r2SCAN gives the tetragonal Fe-Ni-Cu compound Fe4Ni3Cu (001) surface (space group I4/mmm, #139) a surface energy σ of 2.48 J/m².

r2SCAN+rVV10 predicts that the (01-18) surface of Rb2BrCl5 (space group R-3m) has a surface energy σ of 0.23 J/m².